Simulation summary

| compound | symmetry | system | method | remark | result |
|---|---|---|---|---|---|
| monoclinic IrO5SrZn | C2/c, no. 15 | V_Zn⁰, periodic cell with 32 atoms | HSE06 | - | electronic density of states near the Fermi level (within about 0.4 eV) 0.110 states/eV per atom; spin polarisation in the vicinity of the Fermi level 98.90 %; total magnetization of the cell 10 μB; largest on-site spin moment 1.021 μB |
| hexagonal AsB2Nb4Sn | P-6m2, no. 187 | Ta_Nb (site 1 of 2), substituted fraction x = 1/16 | r2SCAN | - | electronic density of states near the Fermi level (within about 0.4 eV) 0.340 states/eV per atom |
| tetragonal Ba2CaSr | P4mm, no. 99 | Mg_Ba (next to 8 Ba, 4 Ca and 2 Sr), substituted fraction x = 1/16 | r2SCAN | - | electronic density of states near the Fermi level (within about 0.4 eV) 1.339 states/eV per atom |
| tetragonal GaPd4Y5 | P4/mmm, no. 123 | - | r²SCAN+rVV10 | - | electronic density of states near the Fermi level (within about 0.4 eV) 0.546 states/eV per atom |
| orthorhombic C2Nb3Ta | Pmn21, no. 31 | V_Nb⁰ (site 1 of 3), periodic cell with 24 atoms | r2SCAN | - | electronic density of states near the Fermi level (within about 0.4 eV) 0.472 states/eV per atom |
| 4H(a)-tantalum diselenide | - | Sb_Se (site 3 of 4), substituted fraction x = 1/24 | vdW-DF3-opt2 | - | electronic density of states near the Fermi level (within about 0.4 eV) 0.699 states/eV per atom |
| luzonite AsCu3S4 | - | Ni_As, substituted fraction x = 1/5 | PBEsol | - | electronic density of states near the Fermi level (within about 0.4 eV) 0.373 states/eV per atom |
| pyrochlore yttrium iridate | - | Sb_Ir, substituted fraction x = 1/8 | PBEsol | - | electronic density of states near the Fermi level (within about 0.4 eV) 0.372 states/eV per atom |
| tetragonal F6KPdRb2 | I4/m, no. 87 | F_i⁰, periodic cell with 30 atoms | r²SCAN+SOC | - | electronic density of states near the Fermi level (within about 0.4 eV) 0.355 states/eV per atom |
| rhombohedral N7NbTi4Zr2 | R-3m, no. 166 | - | optB88-vdW | - | electronic density of states near the Fermi level (within about 0.4 eV) 0.416 states/eV per atom |
| cubic InNb3 | Pm-3n, no. 223 | Ti_Nb, substituted fraction x = 1/24 | HSE06 | doubtful: the cells may differ in a second way, such as a distortion that only some of them made, so their differences needn't come from the stated change | electronic density of states near the Fermi level (within about 0.4 eV) 0.863 states/eV per atom |
| hexagonal Ni3Sn | - | Li_Sn, substituted fraction x = 1/6 | LDA | - | electronic density of states near the Fermi level (within about 0.4 eV) 1.108 states/eV per atom |
| rhombohedral Ba2Mg17 | R-3m, no. 166 | K_Ba, substituted fraction x = 1/4 | AM05 | - | electronic density of states near the Fermi level (within about 0.4 eV) 0.508 states/eV per atom |
| rhombohedral NSr3Zn | R-3m, no. 166 | Ni_Zn, substituted fraction x = 1/7 | PBEsol | - | electronic density of states near the Fermi level (within about 0.4 eV) 0.728 states/eV per atom |
| monoclinic PSe2Sn2 | C2/m, no. 12 | - | rev-vdW-DF2 | - | electronic density of states near the Fermi level (within about 0.4 eV) 0.264 states/eV per atom |
| HfRu2FeC | P2/m | Zr substituting for Hf, 1 in 6 | MVS | - | electronic density of states near the Fermi level (within about 0.4 eV) 0.511 states/eV per atom |
| Pd20Te7 | R-3 | B substituting for Te (12-fold site), 1 in 7 | r2SCAN | - | electronic density of states near the Fermi level (within about 0.4 eV) 0.458 states/eV per atom |
| trigonal Al3AsN2 | P3m1, no. 156 | V_N⁰ (site 1 of 4), periodic cell with 48 atoms | r²SCAN+SOC | - | electronic density of states near the Fermi level (within about 0.4 eV) 0.126 states/eV per atom |
| cubic Sc3Sn | Pm-3m, no. 221 | - | PBEsol+SOC | - | electronic density of states near the Fermi level (within about 0.4 eV) 1.601 states/eV per atom |
| tetragonal AsBaGaRh2 | I4mm, no. 107 | - | MS0 | - | electronic density of states near the Fermi level (within about 0.4 eV) 0.289 states/eV per atom |
| trigonal HfPt4Se9Te | P3m1, no. 156 | - | rVV10 | - | electronic density of states near the Fermi level (within about 0.4 eV) 0.294 states/eV per atom |
| rhombohedral CdCo8Si6Zn | R3, no. 146 | - | TM | - | electronic density of states near the Fermi level (within about 0.4 eV) 0.516 states/eV per atom; spin polarisation in the vicinity of the Fermi level -24.77 %; largest on-site spin moment 0.615 μB |
| trigonal Ge2SiSn | P3m1, no. 156 | - | HSE06 | doubtful | electronic density of states near the Fermi level (within about 0.4 eV) 0.143 states/eV per atom |
| PdAu4In2 | Cmmm | Cd substituting for In, 1 in 8 | PBEsol | - | electronic density of states near the Fermi level (within about 0.4 eV) 0.354 states/eV per atom |